Simulation summary

- HgO [P3221]: rVV10 wavenumber of the lowest-lying optical phonon at the Brillouin zone centre (negative if imaginary) 37.31 cm^-1
- tetradymite-type Sb2SeTe2: rVV10 wavenumber of the lowest-lying optical phonon at the Brillouin zone centre (negative if imaginary) 43.07 cm^-1
- Ba2CdO3 [C2/c, #15]: MACE-MPA-0 (machine-learned potential) wavenumber of the lowest-lying optical phonon at the Brillouin zone centre (negative if imaginary) 44.11 cm^-1
- TiPt2S3Se3 [Cm], -1.5% biaxial strain in the (001) plane: rVV10 wavenumber of the lowest-lying optical phonon at the Brillouin zone centre (negative if imaginary) -47.40 cm^-1
- CaPtWO6 [P312, #149]: DFT (PBEsol) wavenumber of the lowest-lying optical phonon at the Brillouin zone centre (negative if imaginary) 108.5 cm^-1, average electronic part of the relative permittivity 5.524, n_avg (long-wavelength limit, mean over directions) 2.350, Δn (n_e − n_o) -0.628
- Be4CdTe5 [I-4m2, #119], ε_[001] = +1.6%, uniaxial: GFN1-xTB (tight binding) wavenumber of the lowest-lying optical phonon at the Brillouin zone centre (negative if imaginary) 47.38 cm^-1
- ZrAuCu4 [F-43m, #216], +1.6% equibiaxial strain in (111), other strain components zero: EAM (force field) wavenumber of the lowest-lying optical phonon at the Brillouin zone centre (negative if imaginary) 67.47 cm^-1
- MoSSe [P2_1/m, #11]: rVV10 wavenumber of the lowest-lying optical phonon at the Brillouin zone centre (negative if imaginary) 120.6 cm^-1
- NbNi2 [P6/mmm, #191]: DFT (PBEsol) wavenumber of the lowest-lying optical phonon at the Brillouin zone centre (negative if imaginary) 30.24 cm^-1
- Sc2ZnSiO6 [R3, #146]: rigid-ion Morse (force field) wavenumber of the lowest-lying optical phonon at the Brillouin zone centre (negative if imaginary) 147.1 cm^-1
- Ti2VNi [P4/mmm, #123]: PET-OMat-S (machine-learned potential) wavenumber of the lowest-lying optical phonon at the Brillouin zone centre (negative if imaginary) 158.0 cm^-1
- ZrVSn [I4/mmm]: DFT (r2SCAN) wavenumber of the lowest-lying optical phonon at the Brillouin zone centre (negative if imaginary) 94.32 cm^-1